Calculated properties

Calculations on ReCl6 (P-31m, trigonal) (-2% biaxial strain parallel to (0001)) with LDA yield a magnetic moment of 0.00 μB/atom.

Calculations on Ru3Co2Rh3 (Pmm2, orthorhombic) (sheared by +4.5% between the [010] and [001] axes) with PBEsol+DMFT yield a largest paramagnetic-state d-shell local moment at long times of 0.652 μ_B, a maximum instantaneous local moment of a d shell of 1.639 μ_B and a quasiparticle mass renormalization of 1.548.

With LDA, we obtain for FeCo9Pd2 (P3m1) (remark: doubtful: it includes the strain energy of another functional's geometry) a ΔE_f of 0.10 eV per atom.

Calculations on Sr2CuN2O8 (C2/m) with rSCAN yield a magnetic moment of 0.08 μB/atom.

Calculations on CH3Cl3Sn (Pnma, orthorhombic) (at a pressure of 4 GPa) with LDA yield a calculated band-gap energy of 3.32 eV.

With HSE06, we obtain for Ba4BiI5 (Immm, orthorhombic) (sheared by +3.38% between the [010] and [001] axes) a calculated band-gap energy of 1.88 eV.

With r²SCAN, we obtain for TaZrCoSi2 (C2/m, monoclinic) an average Ta-site bond length (10 nearest neighbors) of 2.734 Å.

Calculations on Li2MgSn (F-43m, cubic) with revTPSS yield a volume per atom of 19.4 Å^3/atom.